ordered Hf0.25Zr0.75 (Pmm2, No. 25)
functional: sX-LDA
calculated energy band gap: 0.00 eV

α-PbO2-type SnO2 (Pbcn, No. 60), biaxial ε∥ = +2.4%, (001) plane
functional: BLYP
strain-induced change in total energy: 11.18 meV/atom
average of the two in-plane principal stresses (tension taken as positive): 5.820 GPa

MgSc2Au (Fm-3m)
functional: PBEsol
bulk modulus B0: 83 GPa

CaZrO3 (R-3c, No. 167)
functional: TM
hole effective mass mh* harmonically averaged over directions: 0.762 mₑ

KF (Fm-3m), -1.6% biaxial strain in the (111) plane
functional: PBEsol+D3(BJ)
strain-induced change in total energy: 1.629 meV/atom
average of the two in-plane principal stresses (tension taken as positive): -0.883 GPa

SnGeSi (P3m1), -1% biaxial strain in the (0001) plane
functional: HSE06
volume: 25.3 A^3/atom

ordered KI0.5Br1.5 (C2/m, No. 12)
functional: HSE06
heat of formation: -1.35 eV atom⁻¹

ordered Cs1.5K0.5LiP (Pm, No. 6), shear strain of +2.25% between the [001] and [010] directions
functional: HSE06
calculated lowest direct band-gap energy E_dir: 1.646 eV

RuCo2Al3 (P4/mmm)
functional: LAK
DOS within ~0.2 eV of EF: 0.307 states/eV per atom

Cs3Ag3P2 (R-3m)
functional: r2SCAN+D3(BJ)-ATM+SOC
remark: doubtful
conduction-band effective mass: 0.45 mₑ

ordered W0.5Mo0.5O2 (Imm2, No. 44)
functional: optB86b-vdW
calculated energy band gap: 0.00 eV

TiRuPt (P6_3/mmc, No. 194)
functional: WC+SOC
DOS within ~0.2 eV of EF: 0.600 states/eV per atom